| crystal | space group | system | method | remark | result |
|---|---|---|---|---|---|
| bcc Nb | - | vanadium–vacancy pair moving on the niobium sublattice, path: the lowest for long-range travel | r²SCAN | an unconfirmed saddle | diffusion barrier 0.82 eV |
| RhSi | Pnma, #62 | vacancy-mediated migration of tungsten, Rh-site species + V_Rh pair, cell setting with b < a < c | PBEsol on r2SCAN geometries | not checked against measurements; an upper bound; activation energies built on it missed their lab check | migration energy along [010] 2.74 eV; in-plane (001) migration barrier, upper bound 2.97 eV; upper bound on the migration barrier for three-dimensional diffusion 3.62 eV; highest saddle-point energy for solute jumps, relative to the most stable solute–vacancy pair 2.38 eV |